Q: What does r2SCAN with HSE06 band edges give for a copper substitutional on silicon (Cu_{Si}) in zircon-type hafnium silicate (remark: less sure for a partly filled d or f shell; an unsure finite-size correction; the host's gap may be too narrow; this method missed its lab check)?
A: The (2-/3-) level relative to the valence band maximum is 5.34 eV and the (2-/3-) level's depth below the conduction band minimum is 1.91 eV.

Task: estimate the r2SCAN result for Mg/Ta co-substituted Pca2₁ HfO2 (Mg on 6.25% of cation sites, Ta on 12.5% of cation sites) (zero stress, single Hf26Ta4Mg2O64 SQS, lowest-energy unconstrained switching path found, 32 f.u. reversed) (remark: not checked against measurements; the saddle is unconfirmed).
Answer: ferroelectric switching barrier 29.9 meV per formula unit

Q: What does HSE06 on r2SCAN+rVV10 geometries give for polar orthorhombic Hf0.5Zr0.5O2 (space group 29) with cation-site Sc at 12.5% and compensating O vacancies on 3.12% of the O sublattice ((111) thin film, -2% epitaxial strain, one Hf14Zr14Sc4O62 SQS supercell, lowest unconstrained path found for ferroelectric switching of 32 f.u.) (remark: the polar phase is strongly distorted)?
A: The calculated VBM–CBM gap (at the transition state) is 5.38 eV.

Task: estimate the r2SCAN+rVV10 result for TiO2 (anatase) (001) surface, clean before treatment, with O loss of 7.0 atoms/nm² compensated by 2 Br per lost O (1.28 nm² supercell) (remark: a rebuilt layer, which a real surface needn't reach; the starting surface has a lower form).
Answer: E_v of the slab's upper half relative to E_vac -6.87 eV and E_LUMO − E_vac for the upper half of the slab -5.39 eV

Q: What does ωB97M-V/SMD//B3LYP-D4 give for the aqueous silicon oxynitride etch step in which water breaks the Si-N bond of the model cluster Si(OSiH3)(NH2)2-NHSiH3 with the help of NH3 (associative pathway, 3 additional explicit waters, etchant concentration 1 mol/L) (remark: this method missed its lab check)?
A: The electronic energy change on forming the reactant complex from the isolated reactants is -46.4 kJ/mol, the E_el(TS1, Si-O formation) − E_el(separated reactants) is -21.7 kJ/mol, the ΔE_el (separated reactants → INT1 adduct) is -28.3 kJ/mol, the electronic energy of the hydrogen-transfer transition state (TS2) referenced to the infinitely separated reactants is -24.1 kJ/mol, the electronic energy of the adduct intermediate IM2 with respect to the separated reactants is -40.6 kJ/mol and the electronic energy of TS3 (H transfer) relative to the separated reactants is -30.9 kJ/mol.

Q: What does RPBE + harmonic transition-state theory on rescaled r2SCAN geometries and vibrations give for interstitial bromine diffusion in titanium monosilicide in Pnma, orthorhombic (Br on the Si site with that atom kicked out in the ground state, along the fastest diffusion direction, [010], HBr and H2 at 1 bar each, assuming a dilute solution and no compound formation) (remark: not checked against measurements; the lowest interstitial has a host atom off its site, which may take a high barrier to reach; in the undisturbed crystal it would dissolve less, bind to vacancies more strongly and perhaps move faster; the small cell strains the interstitial, raising its energy; the small cell strains the saddle, raising its energy; one saddle of the network is mostly a move of host atoms, with an assumed prefactor; reaching this path from the most stable site may cost more)?
A: The common logarithm of the permeability coefficient in atoms per metre per second at 100 °C is -96.4, the common logarithm of the permeability coefficient in atoms per metre per second at 400 °C is -46.1 and the common logarithm of the permeability coefficient in atoms per metre per second at 800 °C is -22.7.

Q: What does TASK give for interstitial O near the a-ZrO2/a-Al2O3 interface (0.2 Å into the amorphous Al2O3 layer from interface #2, charge-0 geometry bonded to 1 Al + 1 O + 2 Zr, charge--2 geometry bonded to 1 Al + 2 Zr) (remark: one site in one model; a metastable level in HSE06; not converged with the cell's size; the same calculation in HSE06 missed its lab check)?
A: The (-1/-2) charge transition level above the a-ZrO2 VBM is 1.05 eV.

Q: What does r2SCAN+rVV10 give for a cluster of 5 Bi atoms on adsorbate-free Si(100) in the p(2×2) buckled-dimer reconstruction (most stable of the structures adsorbed flat)?
A: The shortest Bi-Bi distance in the cluster is 2.98 Å, the closest contact with a surface Si atom is 2.71 Å, the m_s of the cluster (Hirshfeld, net) is 0.8 Bohr magnetons and the E_adh (vs. isolated cluster at its as-adsorbed geometry, positive if bound) is 10.86 eV.

Task: estimate the RPBE on rescaled rev-vdW-DF2 geometries result for substitutional Sb at a top-layer Si site of Ni/Si-terminated NiSi(010) (unit cell with b < a < c) (remark: the same calculation in rev-vdW-DF2 missed its lab check on pure metals).
Answer: formation energy of substitutional Sb at the Si site relative to SbH3(g) − 3/2 H2(g) and Si(s) -1.59 eV and E_seg (vs. equivalent site 5.0 Å deep, negative when this site is preferred) -2.14 eV

Task: estimate the HSE06 result for the manganese-sulfur pair (Mn_{Ga}–S_{N}) in gallium nitride (charge +1, spin 2, about Cs symmetry, nucleus: Mn with 3 N at 1.90 to 1.97 Å and 1 S at 2.34 Å, part of the defect and with the most spin) (remark: transition-metal guests' couplings missed their lab check; the orbital term is left out, and may be large).
Answer: smallest-magnitude principal value of the ⁵⁵Mn hyperfine tensor -17.3 MHz, ⁵⁵Mn principal hyperfine coupling constant of intermediate magnitude -62.2 MHz, ⁵⁵Mn hyperfine matrix eigenvalue with the largest absolute value -90.5 MHz and core-polarization (CP) term of the ⁵⁵Mn isotropic HFCC -231 MHz

Task: estimate the r2SCAN+rVV10 result for monoclinic (P21/c) ZrO2 with Ho on 12.5% of the cation sites and compensating vacancies on 3.12% of the O sites (stress-free, one quasi-random Zr28Ho4O62 cell).
Answer: Z*(Ho), mean 3.94 e, Z*(Zr), mean 5.23 e and Z*(O), mean -2.62 e

Task: estimate the r2SCAN-D4//ωB97X-D3(BJ) result for the ligand redistribution InF3(g) + SiH(CH3)3(g) → InHF2(g) + SiF(CH3)3(g) (remark: not checked against measurements).
Answer: ΔH_rxn at 298 K -139.6 kJ/mol

Task: estimate the HSE06 result for Ag on Zn's site next to Ga on Zn's site in wurtzite ZnO in P63mc (in its lowest form at each charge) (remark: not checked against measurements).
Answer: ΔE^f (q = 0, hydrostatic, ΔV/V_0 = -1.5%) 99 meV, ΔE^f (q = 0, hydrostatic, ΔV/V_0 = +1.5%) -97 meV, ΔE_form (-2% biaxial strain, (001) plane, q = 0) 129 meV, ΔE_form (+2% biaxial strain, (001) plane, q = 0) -160 meV, formation enthalpy change of the defect in charge state 0 with uniaxial loading along [100] to -1% strain, preferred orientation 16 meV and formation enthalpy change of the defect in charge state 0 with uniaxial loading along [100] to +1% strain, preferred orientation -29 meV

Q: What does rev-vdW-DF2 give for a bilayer of MoSiGeN4 (N-Ge-N-Mo-N-Si-N from the bottom) on MoSi2N4 sliding from AbBcBbA BcCaCcB to AbBcBbA CaAbAaC stacking (anion positions in capital letters, lowest plane first, strained to remove the lattice mismatch) (remark: not checked against measurements)?
A: The lattice parameter is 2.928 Å, the change in the electrostatic potential step (top vacuum minus bottom vacuum) is -214.1 mV, the out-of-plane 2D switchable polarisation (magnitude of ΔP_z/2) is 0.948 pC/m and the peak interlayer shear stress (out of AbBcBbA BcCaCcB stacking) is 538 MPa.

Q: What does r2SCAN give for Au on Sn's site in rutile SnO2 in P42/mnm (net spin 0 μB at charge +1 and 1 μB at charge 0) (remark: the carrier changes its orbital on the way; such barriers missed their lab check, and real ones can be far lower)?
A: The ΔE_b for e⁻ capture (Marcus), initial charge state +1 is 0.04 eV, the classical barrier for hole capture at charge state 0 (configuration-coordinate diagram) is 0.01 eV and the E_b (Marcus), hole capture, q = 0 is 0.01 eV.

Task: estimate the HSE06 result for a chlorine substitutional on oxygen (Cl_{O}) in cubic yttria (μ_tot(q = +1) = 0 μB, μ_tot(q = 0) = 1 μB) (remark: from an extrapolated curve; such barriers missed their lab check, and real ones can be far lower).
Answer: ΔE_b for electron capture, q = +1 (classical, from potential energy curves along the configuration coordinate) 0.04 eV and ΔE_b for e⁻ capture (Marcus), initial charge state +1 0.05 eV

Q: What does harmonic transition-state theory on RPBE//rev-vdW-DF2 give for the reaction ZrHCp2Cl* → ZrCp2Cl* + H* on Al-terminated D023-ZrAl3(110) (remark: an earlier saddle may be higher)?
A: The log10 of the forward rate coefficient in s⁻¹ at 200 °C is 2.0, the log10 of the forward rate coefficient in s⁻¹ at 300 °C is 3.8, the log10 of the forward rate coefficient in s⁻¹ at 400 °C is 5.1 and the log10 of the site-normalized backward rate constant in s⁻¹ at unit coverages, 300 °C is 5.1.

Q: What does RPBE give for interfacial Ru in the Ir(111)/Ta-TaN(0001) coincidence interface (Ta-terminated TaN, WC structure type) (1 solute per 1.02 nm², 16:13 surface unit cell match, twist angle 13.9°, TaN strain 2.7% and 2.7%) (remark: the same calculation in r2SCAN missed its lab check; an idealized interface, with no sites tried inside the TaN; the conductor would break within itself first)?
A: The solute-induced change in the work of separation per solute atom in the Rice-Wang model, solute on the TaN side after fracture (negative = embrittling) is -0.51 eV.

Q: What does HSE06-D3(BJ)//r2SCAN+rVV10 give for the reaction O-H* + HfCp(NMe2)3 → O-Hf(C5H5)(NMe2)2* + HNMe2 (first ligand exchange) on hydroxylated ZrO2(-111) of the monoclinic phase, with 4.5 bridging OH groups per nm² (cell area 1.33 nm²)?
A: The vacuum-referenced LUMO level of the slab after the step and desorption of any gaseous product is -1.73 eV.

Task: estimate the DD-r2SCAN result for the sodium-titanium pair (Na_{Mg}–Ti_{Mg}) in magnesium oxide (lowest formation energy configuration for each q) (remark: not checked against measurements).
Answer: relaxation volume in charge state 0 6.1 Å^3

Task: estimate the HSE06 result for polar Pca2₁ HfO2 with cation-site Y and anion-site H fractions of 6.25% and 3.12% respectively (fully relaxed, single Hf30Y2O62H2 SQS).
Answer: mean static dielectric constant at fixed strain 20.6, static relative permittivity ε_r along the long axis a at constant strain 18.1, strain-clamped static dielectric constant ε_bb 21.9 and ε_cc(0) at fixed strain, c being the polar axis 21.9

Task: estimate the optB88-vdW//rev-vdW-DF2 result for Al(hfac)(CH3)2* → Al(CH3)2* + hfac* on Rh(211) (hfac: hexafluoroacetylacetonate) (remark: this method puts whole depositions too far uphill).
Answer: reaction energy relative to isolated adsorbed species, without coadsorbate interactions 0.29 eV

Task: estimate the r2SCAN+rVV10 result for the reaction O(g) → O(surface) on initially unpassivated gold (111) surface with oxygen adsorbed to an areal density of 27.5 atoms/nm² (0.87 nm² supercell) (remark: this method missed its lab check; a rebuilt layer, which a real surface needn't reach).
Answer: mean ΔE_rxn from zero up to this coverage -2.97 eV

Task: estimate the HSE06 on r2SCAN geometries result for an O atom (bonded to 1 Ga and 2 Zn; 3.93 Å from the defect) at an O vacancy (charge +2; the missing O was bonded to 2 Ga and 1 Zn; nearest metals Ga at 2.0 Å, Ga at 2.1 Å, Zn at 2.1 Å, Ga at 2.2 Å and Ga at 3.2 Å) in amorphous Ga-Zn-O with Ga:Zn = 1:1 (remark: such values missed their lab check; a learned potential made the glass; includes a lasting rearrangement of the glass).
Answer: ¹⁷O quadrupole coupling C_Q (eQV_zz/h) 5.72 MHz

Q: What does rev-vdW-DF2 give for a 2-atom Rh cluster on hydroxylated monoclinic HfO2(-111), with 2.3 terminal OH and 2.3 bridging OH per nm² (putative global minimum, unreacted with the surface) (remark: the same calculation in r2SCAN+rVV10 missed its lab check; rests on an intact structure that is metastable against reacting with the surface)?
A: The energy per atom above the bulk-metal reference is 2.85 eV and the binding energy per atom relative to free atoms (positive = bound) is 3.26 eV.

Task: estimate the r2SCAN+rVV10 result for a surface N atom (bonded to 5 Ti, and to B of the adsorbate; 0.1 Å above the adsorbate-free surface's top heavy atom) beside intact adsorbed BMe3 on clean TiN(100) slab (adsorbed at a surface density of 0.86 × 10¹⁴ per cm²).
Answer: shortest N–Ti bond length 2.16 Å, largest bonded N–Ti distance 2.26 Å and d(N–B_ads) 1.69 Å

Q: What does ωB97M(2) with measured sublimation enthalpies and rev-vdW-DF2's formation energy of the solid give for the reaction Co(iPr-dad)2(g) + 2 SiH4(g) → CoSi2(s) + 4 CH3CCH(g) + 4 HCN(g) + 10 H2(g) (iPr-dad: 1,4-diisopropyl-1,4-diazabutadiene) (remark: the same calculation in ωB97M-V missed its lab check)?
A: The change in enthalpy on reaction, ΔH, at 298 K is 11.90 eV.

Task: estimate the PBEsol ΔSCF on r2SCAN+rVV10 geometries result for an O atom (bonded to 2 Si and Ti of the surface) of reacted W(CO)6 (split into C6O5W (on Si and Ti) and O (on Si and Ti)) on TiSi2(001) (Strukturbericht C54, clean surface) (adsorbed at a surface density of 0.64 × 10¹⁴ per cm²) (remark: its lab check passed, but had no case like this; the thin slab distorts; the surface is metastable, as it has a lower form; other products may be lower).
Answer: BE(O 1s) relative to the Fermi edge with single-line experimental calibration 531.41 eV

Q: What does a mean-field microkinetic model on r2SCAN+rVV10//rev-vdW-DF2 (worse than guessing on published processes) give for thermal atomic layer deposition of MoSi2 from MoF5 followed by Si2Cl6 and then H2 on the Mo/Si-terminated (110) surface of tetragonal MoSi2 (doses: 10 Pa for 2 s then 100 Pa for 10 s then 100 Pa for 10 s, with 5 s purges) (remark: this model missed its lab check; growth from the precursor alone may be false; some by-products' volatility is assumed; a dose's limit may be the assumed depth at some temperatures)?
A: The minimum ALD-window substrate temperature (50–400 °C scanned) is 100 °C and the upper bound of the ALD temperature window, 50–400 °C scan is 400 °C.

Task: estimate the HISS result for Zr on Si's site next to Zr on Si's site in α-quartz SiO2 in P3221 (net spin 0 μB at charge 0 and 1 μB at charge -1, in a metastable form at charge -1) (remark: the same atoms are lower as another defect; the pair isn't bound at some charges; such values missed their lab check).
Answer: vertical photoionisation energy for electron release from charge state -1 2.31 eV and E_em^vert (h⁺ capture, initial q = -1) 6.67 eV

Task: estimate the TASK result for Al2O3/Al0.25Ga0.75N(0001) with N_O near the interface (a-Al2O3/Al0.25Ga0.75N(0001) (Ga face) interface 1, site in the a-Al2O3 0.7 Å from the interface, 2 Al + 1 Ga neighbours) (remark: one site in one model; the same calculation in HSE06 missed its lab check).
Answer: thermodynamic charge-state transition energy (0/-1) from the valence band top of Al0.25Ga0.75N 1.87 eV

Task: estimate the B2GP-PLYP-D3(BJ)//ωB97X-D3(BJ) result for dissociation of hexafluoroacetylacetonate from PdF(hfac) in the gas phase (hfac: hexafluoroacetylacetonato) (remark: not checked against measurements).
Answer: 0 K bond dissociation energy 2.97 eV